With r2SCAN+rVV10, we obtain for Cs5OBrCl2 [Immm] a mean Bader charge (Cs) of 0.81 e, a mean Bader charge (O) of -1.47 e, a mean Bader charge (Br) of -0.85 e and a mean Bader charge (Cl) of -0.86 e.

With DFT-r2SCAN, we obtain for Al4GaPt3Y2 [P-4m2] (remark: metallic, and in good metals electrons carry most of the heat) a bulk over shear modulus of 4.99, a longitudinal sound speed of 4.32 km/s, a transverse sound speed of 1.72 km/s, a mean sound speed of 1.95 km/s, a Debye temperature of 219 K and a minimum lattice thermal conductivity of 0.62 W/(m K).